When the (110) surface plane of ScAg2In (space group Fm-3m) is calculated with r2SCAN+rVV10, the work function Φ is 4.22 eV.
We ran r2SCAN on the (0001) surface plane of Hf2S (space group P6_3/mmc) and found that its work function Φ is 4.93 eV.
When the (110) surface plane of LaRu (space group Pm-3m) is calculated with PBE, the work function Φ is 2.95 eV.
When the (110) surface of LiScRuGe (space group F-43m) is calculated with r2SCAN, the work function Φ is 2.90 eV.
When the (010) surface of ThZr3Sb (space group Cmcm) is calculated with r2SCAN+rVV10, the work function Φ is 4.10 eV.
We ran PBE on the (100) surface plane of HfOs (space group Pm-3m) and found that its work function Φ is 3.50 eV.
When the (011) surface of MgNiSi (space group Pnma) (no spin) is calculated with r2SCAN, the work function Φ is 3.56 eV.
We ran PBE on the (103) surface of BaNi2P2 (space group I4/mmm) (no spin) and found that its work function Φ is 3.56 eV.
We ran r2SCAN on the (001) surface plane of Pt6P (space group P4/mmm) and found that its work function Φ is 5.52 eV.
When the (001) surface plane of La3Al2Ge2 (space group Immm) is calculated with PBE, the work function Φ is 2.30 eV.
We ran r2SCAN on the (10-10) surface plane of WB4 (space group P6_3/mmc) and found that its work function Φ is 5.37 eV.
We ran r2SCAN on the (001) surface of BaLu11Ir12 (space group P4/mmm) and found that its work function Φ is 1.65 eV.
When the (11-22) surface of ThAuSi (space group P-6m2) is calculated with r2SCAN+rVV10, the work function Φ is 3.62 eV.
We ran r2SCAN+rVV10 on the (10-17) surface plane of Mg2PtTe (space group R-3m) and found that its work function Φ is 4.49 eV.
When the (101) surface of SrAg2Si2 (space group I4/mmm) is calculated with PBE, the work function Φ is 2.56 eV.
When the (001) surface plane of Lu2Ru2Al (space group Immm) is calculated with r2SCAN, the work function Φ is 2.53 eV.